Simulation summary

r²SCAN+rVV10 with HSE06 band edges run on NbRu(101) (P4/mmm)/CeO2(110) (Fm-3m) stack (remark: this method failed a lab check: a barrier's change between two metals on one substrate) finished: Ec − EF at the interface = 0.692 eV, EF − Ev at the interface = 2.79 eV
r²SCAN+rVV10 with HSE06 band edges run on TiAl(101) on ZrO2(001) (baddeleyite structure) finished: Ec − EF at the interface = 0.932 eV
r²SCAN+rVV10 with HSE06 band edges run on monolayer MoSi2N4 on Ta(111) (remark: this method failed a lab check: a barrier's change between two contacts, against spectra) finished: Ec − EF at the interface = -0.0487 eV, EF − Ev at the interface = 2.43 eV
r²SCAN+rVV10 with HSE06 band edges run on Ca2N/ML antimonene junction (remark: the sheet didn't stay whole; this method failed a lab check: a barrier's change between two contacts, against spectra) finished: Ec − EF at the interface = 0.582 eV, EF − Ev at the interface = 0.888 eV
r²SCAN+rVV10 with HSE06 band edges run on P-3m1 SiTe2(0001) on Pmc21 AlGaN2(010) [wurtzite (10-10)], fit 2 (remark: this method failed a lab check: a barrier's change between two metals on one substrate) finished: Ec − EF at the interface = 2.28 eV, EF − Ev at the interface = 2.11 eV
r²SCAN+rVV10 with HSE06 band edges run on Ni3Ge(100) (Pm-3m)/CsPbF3(100) (Pm-3m) stack, coincidence cell 2 (remark: this method failed a lab check: a barrier's change between two metals on one substrate) finished: Ec − EF at the interface = 1.67 eV, EF − Ev at the interface = 1.09 eV
r²SCAN+rVV10 with HSE06 band edges run on NbN(100) (Fm-3m)/BaS(100) (Fm-3m) stack, coincidence cell 2 (remark: this method failed a lab check: a barrier's change between two metals on one substrate) finished: Ec − EF at the interface = 0.454 eV, EF − Ev at the interface = 2.61 eV
r²SCAN with HSE06 band edges run on ZrN/BeTe(001) interface (remark: this method failed a lab check: a barrier's change between two contacts on one III–V crystal; this method failed a lab check: a barrier's change between two nitrides or other such compounds on Si or Ge) finished: Ec − EF at the interface = 2.01 eV, EF − Ev at the interface = 0.399 eV
r²SCAN+rVV10 with HSE06 band edges run on Fm-3m NbN(100) on Cmcm CaPtO3(011) (remark: this method failed a lab check: a barrier's change between two metals on one substrate) finished: Ec − EF at the interface = 1.23 eV, EF − Ev at the interface = 1.87 eV
r²SCAN with HSE06 band edges run on RhSi/InAlP2(110) interface (remark: this method failed a lab check: a barrier's change between two contacts on one III–V crystal; this method failed a lab check: a barrier's change between two nitrides or other such compounds on Si or Ge) finished: Ec − EF at the interface = 1.14 eV, EF − Ev at the interface = 1.10 eV
r²SCAN+rVV10 with HSE06 band edges run on Au(111)/MgF2(101) (rutile structure) interface finished: Ec − EF at the interface = 3.92 eV
r²SCAN+rVV10 with HSE06 band edges run on HoRh(110) (Pm-3m)/Ga4GeO8(201) (C2/m) stack (remark: this method failed a lab check: a barrier's change between two metals on one substrate; 4f levels left out) finished: Ec − EF at the interface = 0.151 eV, EF − Ev at the interface = 4.10 eV
r²SCAN+rVV10 with HSE06 band edges run on LaSb(100) (Fm-3m)/WSe2(0001) (P63/mmc) stack (remark: this method failed a lab check: a barrier's change between two metals on one substrate) finished: Ec − EF at the interface = 0.342 eV, EF − Ev at the interface = 1.07 eV
r²SCAN+rVV10 with HSE06 band edges run on Zr3Al3C5(0001) (P63/mmc)/MgSiAs2(100) (I-42d) stack (remark: this method failed a lab check: a barrier's change between two metals on one substrate) finished: Ec − EF at the interface = 0.460 eV, EF − Ev at the interface = 1.30 eV
r²SCAN+rVV10 with HSE06 band edges run on Ni(111)/BeO(10−10) (wurtzite structure) interface finished: Ec − EF at the interface = 5.33 eV
r²SCAN+rVV10 with HSE06 band edges run on Ag(001) on LaScO3(100) (orthorhombic perovskite structure) finished: Ec − EF at the interface = 2.62 eV
r²SCAN with HSE06 band edges run on ScSi on InP(001) (remark: this method failed a lab check: a barrier's change between two contacts on one III–V crystal; this method failed a lab check: a barrier's change between two nitrides or other such compounds on Si or Ge) finished: Ec − EF at the interface = 0.202 eV, EF − Ev at the interface = 1.13 eV
r²SCAN+rVV10 with HSE06 band edges run on SrSn2As2(0001) (R-3m)/RbAu(110) (Pm-3m) stack (remark: this method failed a lab check: a barrier's change between two metals on one substrate) finished: Ec − EF at the interface = -0.0611 eV, EF − Ev at the interface = 0.241 eV
r²SCAN+rVV10 with HSE06 band edges run on Fm-3m Al(111) on C2/c Ta2O5(100) (remark: this method failed a lab check: a barrier's change between two metals on one substrate) finished: Ec − EF at the interface = 0.343 eV, EF − Ev at the interface = 4.34 eV
r²SCAN+rVV10 with HSE06 band edges run on YSi2(11-20) (P6/mmm)/Sr3GeO(100) (Pnma) stack (remark: this method failed a lab check: a barrier's change between two metals on one substrate) finished: Ec − EF at the interface = 0.846 eV, EF − Ev at the interface = -0.188 eV
r²SCAN+rVV10 with HSE06 band edges run on I41md NbP(001) on I4/mmm SrO2(001) (remark: this method failed a lab check: a barrier's change between two metals on one substrate) finished: Ec − EF at the interface = 3.89 eV, EF − Ev at the interface = 0.817 eV
r²SCAN+rVV10 with HSE06 band edges run on I41/amd Mo2N(101) on P63/mmc CuAlO2(11-20) (remark: this method failed a lab check: a barrier's change between two metals on one substrate) finished: Ec − EF at the interface = 1.59 eV, EF − Ev at the interface = 1.91 eV
r²SCAN+rVV10 with HSE06 band edges run on Ag3Sn(100) (Pmmn)/CaSnF6(01-12) (R-3) stack (remark: this method failed a lab check: a barrier's change between two metals on one substrate) finished: Ec − EF at the interface = 1.09 eV, EF − Ev at the interface = 6.88 eV
r²SCAN+rVV10 with HSE06 band edges run on Pb(100) (Fm-3m)/Al2O3(100) (C2/m) stack (remark: this method failed a lab check: a barrier's change between two metals on one substrate) finished: Ec − EF at the interface = 2.51 eV, EF − Ev at the interface = 4.13 eV
r²SCAN with HSE06 band edges run on TiGe2 on CdZnTe2(110) (remark: this method failed a lab check: a barrier's change between two contacts on one III–V crystal; this method failed a lab check: a barrier's change between two nitrides or other such compounds on Si or Ge) finished: Ec − EF at the interface = 0.517 eV, EF − Ev at the interface = 0.960 eV
r²SCAN+rVV10 with HSE06 band edges run on Ir2P(100) (Fm-3m)/Ba3V2O8(01-12) (R-3m) stack, coincidence cell 2 (remark: this method failed a lab check: a barrier's change between two metals on one substrate) finished: Ec − EF at the interface = 1.85 eV, EF − Ev at the interface = 3.49 eV
r²SCAN with HSE06 band edges run on CaSi/CdS(0001) interface (remark: this method failed a lab check: a barrier's change between two contacts on one III–V crystal; this method failed a lab check: a barrier's change between two nitrides or other such compounds on Si or Ge) finished: Ec − EF at the interface = -0.202 eV, EF − Ev at the interface = 2.37 eV
r²SCAN+rVV10 with HSE06 band edges run on YGe(001) (Cmcm)/InGaN2(010) (Pmc21) [wurtzite (10-10)] stack (remark: this method failed a lab check: a barrier's change between two metals on one substrate) finished: Ec − EF at the interface = -0.173 eV, EF − Ev at the interface = 1.77 eV
r²SCAN with hybrid band edges run on amorphous B0.8Ba0.2O1.4 deposited on 4H-SiC (remark: a learned potential made the glass; this method failed a lab check: barrier for electrons) finished: barrier height for electrons going from the semiconductor to the insulator = 2.08 eV
r²SCAN with HSE06 band edges run on TiSi2 on AlP(110) (remark: this method failed a lab check: a barrier's change between two contacts on one III–V crystal; this method failed a lab check: a barrier's change between two nitrides or other such compounds on Si or Ge) finished: Ec − EF at the interface = 0.587 eV, EF − Ev at the interface = 1.67 eV
r²SCAN+rVV10 with HSE06 band edges run on Pd(100) (Fm-3m)/MgSe2(100) (Pa-3) stack (remark: this method failed a lab check: a barrier's change between two metals on one substrate) finished: Ec − EF at the interface = 1.74 eV, EF − Ev at the interface = 0.921 eV
r²SCAN+rVV10 with HSE06 band edges run on Ag(110) (Fm-3m)/Rb2PtCl6(110) (Fm-3m) stack (remark: this method failed a lab check: a barrier's change between two metals on one substrate) finished: Ec − EF at the interface = 0.374 eV, EF − Ev at the interface = 2.64 eV